{"compound": "baddeleyite-type HfO2", "system": "Ta_Hf–Sn_Hf, in its lowest form at each charge", "method": "DD-r2SCAN", "remark": "not checked against measurements", "defect relaxation volume in charge state +1 at EF = E_VBM [Å^3]": -3.8, "defect relaxation volume in charge state +1 at EF = E_CBM [Å^3]": -2.5, "strain derivative of the defect formation energy, dE_f/dε, for biaxial tension in the (001) plane, q = +1, EF at the VBM [meV/%]": 147, "strain derivative of the defect formation energy under uniaxial tension along [100], charge state +1, Fermi level at the VBM [meV/%]": 65}
{"compound": "rutile GeO2", "system": "Ga_Ge–As_Ge, in its lowest form at each charge", "method": "r2SCAN", "remark": "not checked against measurements", "Ω_rel at q = 0 [Å^3]": 1.5, "slope of the defect formation energy versus biaxial strain in the (001) plane (tensile positive) for charge state 0 [meV/%]": -28, "slope of defect formation energy vs. axial tensile strain, uniaxial stress in the [100] direction, q = 0 [meV/%]": -7}
{"compound": "beta-Ga2O3", "space_group": "C2/m", "system": "Ca on Ga's site next to Ti on Ga's site, in its lowest form at each charge", "method": "HSE06", "remark": "not checked against measurements", "defect relaxation volume in charge state +1 at EF = E_VBM [Å^3]": 14.2, "defect relaxation volume in charge state +1 at EF = E_CBM [Å^3]": 21.6}
{"compound": "rutile SnO2", "space_group": "P42/mnm", "system": "Pd_Sn, in its lowest form at each charge", "method": "HSE06", "remark": "not checked against measurements", "defect relaxation volume in charge state +1 at EF = E_VBM [Å^3]": -4.4, "defect relaxation volume in charge state +1 at EF = E_CBM [Å^3]": 4.4}
{"compound": "zinc-blende ZnSe", "space_group": "F-43m", "system": "vacancy of Se next to interstitial H, in its lowest form at each charge", "method": "DD-r2SCAN", "remark": "not checked against measurements", "defect relaxation volume in charge state -1 at EF = E_VBM [Å^3]": -17.7, "defect relaxation volume in charge state -1 at EF = E_CBM [Å^3]": -28.9, "lowest (most negative or least positive) strain derivative of the formation energy among defect orientations, (001) biaxial tension, charge state -1, Fermi level at the valence band maximum [meV/%]": 8, "largest (most positive) strain derivative of the formation energy among defect orientations, (001) biaxial tension, charge state -1, Fermi level at the valence band maximum [meV/%]": 167, "strain sensitivity of the defect formation energy under [110] uniaxial tensile stress, signed minimum over orientations (q = -1, Fermi level at VBM) [meV/%]": 4, "maximum strain derivative of the defect formation energy over orientations, uniaxial tension along [110], charge state -1, Fermi level at the VBM [meV/%]": 86}
{"compound": "diamond-cubic Ge", "space_group": "Fd-3m", "system": "N on Ge's site next to Sn on Ge's site, in its lowest form at each charge", "method": "DD-r2SCAN", "defect relaxation volume in charge state +1 at EF = E_VBM [Å^3]": -13.7, "defect relaxation volume in charge state +1 at EF = E_CBM [Å^3]": -5.9, "strain derivative of the defect formation energy, dE_f/dε, for biaxial tension in the (001) plane, q = +1, EF at the VBM [meV/%]": 82, "strain sensitivity of the defect formation energy under [110] uniaxial tensile stress, signed minimum over orientations (q = +1, Fermi level at VBM) [meV/%]": 38, "maximum strain derivative of the defect formation energy over orientations, uniaxial tension along [110], charge state +1, Fermi level at the VBM [meV/%]": 43}
{"compound": "cubic BN", "system": "Sb_i, in the lowest form on its migration path", "method": "HSE06", "remark": "depends on the cell's size; a rival form or path lies close; not checked against measurements", "defect relaxation volume in charge state +3 at EF = E_VBM [Å^3]": 23.9, "defect relaxation volume in charge state +3 at EF = E_CBM [Å^3]": 25.5}
{"compound": "wurtzite AlN", "system": "Si_Al–Be_Al, in its lowest form at each charge", "method": "HSE06", "remark": "not checked against measurements", "defect relaxation volume in charge state +1 at EF = E_VBM [Å^3]": -4.9, "defect relaxation volume in charge state +1 at EF = E_CBM [Å^3]": 2.0, "strain derivative of the defect formation energy, dE_f/dε, for biaxial tension in the (001) plane, q = +1, EF at the VBM [meV/%]": 245, "strain derivative of the defect formation energy under uniaxial tension along [100], charge state +1, Fermi level at the VBM [meV/%]": 87}
{"compound": "zincblende GaAs", "space_group": "F-43m", "system": "Sn_Ga–N_As, in its lowest form at each charge", "method": "r2SCAN", "defect relaxation volume in charge state -1 at EF = E_VBM [Å^3]": -9.5, "defect relaxation volume in charge state -1 at EF = E_CBM [Å^3]": -27.3, "strain derivative of the defect formation energy, dE_f/dε, for biaxial tension in the (001) plane, q = -1, EF at the VBM [meV/%]": 49, "strain sensitivity of the defect formation energy under [110] uniaxial tensile stress, signed minimum over orientations (q = -1, Fermi level at VBM) [meV/%]": -30, "maximum strain derivative of the defect formation energy over orientations, uniaxial tension along [110], charge state -1, Fermi level at the VBM [meV/%]": 79}
{"compound": "cubic CoSi2", "space_group": "Fm-3m", "system": "F at a vacancy trap on the Si sublattice, F next to 1 Si and 2 Co", "method": "r2SCAN", "remark": "rough, from a coarse k-mesh", "defect relaxation volume [Å^3]": 3.4}
{"compound": "zinc-blende CdTe", "space_group": "F-43m", "system": "vacancy of Cd next to a vacancy of Te, in its lowest form at each charge", "method": "HSE06", "remark": "not checked against measurements", "Ω_rel at q = 0 [Å^3]": -2.1, "slope of the defect formation energy versus biaxial strain in the (001) plane (tensile positive) for charge state 0 [meV/%]": 4, "rate of change of the formation energy with uniaxial-stress tensile strain along [110], q = 0, lowest value over orientations [meV/%]": -3, "strain derivative of the defect formation energy for uniaxial stress along [110] (tensile strain positive), charge state 0, maximum over defect orientations [meV/%]": 6}
{"compound": "cubic C", "space_group": "Fd-3m", "system": "S_C–Mg_C, in its lowest form at each charge", "method": "HSE06", "remark": "the spin is unsure", "defect relaxation volume in charge state +2 at EF = E_VBM [Å^3]": 16.5, "defect relaxation volume in charge state +2 at EF = E_CBM [Å^3]": 18.2, "lowest (most negative or least positive) strain derivative of the formation energy among defect orientations, (001) biaxial tension, charge state +2, Fermi level at the valence band maximum [meV/%]": -872, "largest (most positive) strain derivative of the formation energy among defect orientations, (001) biaxial tension, charge state +2, Fermi level at the valence band maximum [meV/%]": -843, "strain sensitivity of the defect formation energy under [110] uniaxial tensile stress, signed minimum over orientations (q = +2, Fermi level at VBM) [meV/%]": -516, "maximum strain derivative of the defect formation energy over orientations, uniaxial tension along [110], charge state +2, Fermi level at the VBM [meV/%]": -322}
{"compound": "4H-SiC", "system": "Nb_Si, in its lowest form at each charge", "method": "r2SCAN", "remark": "not checked against measurements", "defect relaxation volume in charge state +1 at EF = E_VBM [Å^3]": 7.3, "defect relaxation volume in charge state +1 at EF = E_CBM [Å^3]": 7.6, "strain derivative of the defect formation energy, dE_f/dε, for biaxial tension in the (001) plane, q = +1, EF at the VBM [meV/%]": -266, "strain derivative of the defect formation energy under uniaxial tension along [100], charge state +1, Fermi level at the VBM [meV/%]": -106}
{"compound": "wurtzite GaN", "space_group": "P63mc", "system": "Be on Ga's site next to Zn on Ga's site, in its lowest form at each charge", "method": "r2SCAN", "remark": "the pair may not be bound; not checked against measurements", "defect relaxation volume in charge state -2 at EF = E_VBM [Å^3]": -4.8, "defect relaxation volume in charge state -2 at EF = E_CBM [Å^3]": -16.3, "strain derivative of the defect formation energy, dE_f/dε, for biaxial tension in the (001) plane, q = -2, EF at the VBM [meV/%]": 148, "strain sensitivity of the defect formation energy under [100] uniaxial tensile stress, signed minimum over orientations (q = -2, Fermi level at VBM) [meV/%]": 46, "maximum strain derivative of the defect formation energy over orientations, uniaxial tension along [100], charge state -2, Fermi level at the VBM [meV/%]": 53}
{"compound": "low quartz (SiO2)", "system": "Zr_Si–Sn_Si, in its lowest form at each charge", "method": "HSE06", "remark": "not checked against measurements", "defect relaxation volume in charge state +1 at EF = E_VBM [Å^3]": 11.7, "defect relaxation volume in charge state +1 at EF = E_CBM [Å^3]": 28.5}
{"compound": "zinc-blende GaP", "space_group": "F-43m", "system": "Y on Ga's site next to a vacancy of Ga, in the lowest form on its migration path", "method": "HSE06", "remark": "not checked against measurements", "defect relaxation volume in charge state -3 at EF = E_VBM [Å^3]": 2.6, "defect relaxation volume in charge state -3 at EF = E_CBM [Å^3]": 12.2}